Calculated properties

HSE06 + spin-orbit coupling gives free holes in rhombohedral KLi$_{6}$BiO$_{6}$ (R$\bar{3}$m) an absolute Seebeck coefficient S(T = 600 K) at doping level N = 1e+18 cm⁻³ of 791 μV/K, an absolute Seebeck coefficient S(T = 600 K) at doping level N = 1e+19 cm⁻³ of 592 μV/K, an absolute Seebeck coefficient S(T = 600 K) at doping level N = 1e+20 cm⁻³ of 394 μV/K and an absolute Seebeck coefficient S(T = 600 K) at doping level N = 1e+21 cm⁻³ of 199 μV/K.
r2SCAN + spin-orbit coupling predicts that free holes in trigonal BaCa$_{2}$Te$_{3}$ (P$\bar{3}$m1) has an absolute Seebeck coefficient S(T = 600 K) at doping level N = 1e+21 cm⁻³ of 45 μV/K.
HSE06 + spin-orbit coupling predicts that valence-band holes in Ir2ZnB2 (I4/mmm) has an absolute Seebeck coefficient S(T = 600 K) at doping level N = 1e+18 cm⁻³ of 21 μV/K, an absolute Seebeck coefficient S(T = 600 K) at doping level N = 1e+19 cm⁻³ of 21 μV/K, an absolute Seebeck coefficient S(T = 600 K) at doping level N = 1e+20 cm⁻³ of 25 μV/K and an absolute Seebeck coefficient S(T = 600 K) at doping level N = 1e+21 cm⁻³ of 32 μV/K.
HSE06 + spin-orbit coupling gives electrons in SiC (P63mc) an absolute Seebeck coefficient S(T = 600 K) at doping level N = 1e+18 cm⁻³ of -584 μV/K, an absolute Seebeck coefficient S(T = 600 K) at doping level N = 1e+19 cm⁻³ of -386 μV/K, an absolute Seebeck coefficient S(T = 600 K) at doping level N = 1e+20 cm⁻³ of -199 μV/K and an absolute Seebeck coefficient S(T = 600 K) at doping level N = 1e+21 cm⁻³ of -62 μV/K.
HSE06 + spin-orbit coupling gives free holes in rhombohedral Li$_{8}$PbO$_{6}$ (R$\bar{3}$) an absolute Seebeck coefficient S(T = 600 K) at doping level N = 1e+18 cm⁻³ of 854 μV/K, an absolute Seebeck coefficient S(T = 600 K) at doping level N = 1e+19 cm⁻³ of 655 μV/K, an absolute Seebeck coefficient S(T = 600 K) at doping level N = 1e+20 cm⁻³ of 457 μV/K and an absolute Seebeck coefficient S(T = 600 K) at doping level N = 1e+21 cm⁻³ of 259 μV/K.
HSE06 + spin-orbit coupling predicts that free carriers (electrons) in trigonal Ag$_{3}$Co(CN)$_{6}$ (P$\bar{3}$1m) has an absolute Seebeck coefficient S(T = 600 K) at doping level N = 1e+18 cm⁻³ of -725 μV/K, an absolute Seebeck coefficient S(T = 600 K) at doping level N = 1e+19 cm⁻³ of -527 μV/K, an absolute Seebeck coefficient S(T = 600 K) at doping level N = 1e+20 cm⁻³ of -335 μV/K and an absolute Seebeck coefficient S(T = 600 K) at doping level N = 1e+21 cm⁻³ of -167 μV/K.
HSE06 + spin-orbit coupling gives holes in C7H7LaN2O8 (P-1) (remark: The holes are so heavy that they may hop rather than move in bands, which the calculation assumes) an absolute Seebeck coefficient S(T = 600 K) at doping level N = 1e+18 cm⁻³ of 799 μV/K, an absolute Seebeck coefficient S(T = 600 K) at doping level N = 1e+19 cm⁻³ of 601 μV/K, an absolute Seebeck coefficient S(T = 600 K) at doping level N = 1e+20 cm⁻³ of 403 μV/K and an absolute Seebeck coefficient S(T = 600 K) at doping level N = 1e+21 cm⁻³ of 209 μV/K.
HSE06 gives free holes in delafossite SmCuO$_{2}$ an absolute Seebeck coefficient S(T = 600 K) at doping level N = 1e+18 cm⁻³ of 825 μV/K, an absolute Seebeck coefficient S(T = 600 K) at doping level N = 1e+19 cm⁻³ of 626 μV/K, an absolute Seebeck coefficient S(T = 600 K) at doping level N = 1e+20 cm⁻³ of 428 μV/K and an absolute Seebeck coefficient S(T = 600 K) at doping level N = 1e+21 cm⁻³ of 230 μV/K.
HSE06 + spin-orbit coupling gives free holes in orthorhombic CaBi$_{2}$O$_{5}$ (Cmcm) an absolute Seebeck coefficient S(T = 600 K) at doping level N = 1e+18 cm⁻³ of -3 μV/K, an absolute Seebeck coefficient S(T = 600 K) at doping level N = 1e+19 cm⁻³ of -3 μV/K, an absolute Seebeck coefficient S(T = 600 K) at doping level N = 1e+20 cm⁻³ of -3 μV/K and an absolute Seebeck coefficient S(T = 600 K) at doping level N = 1e+21 cm⁻³ of -6 μV/K.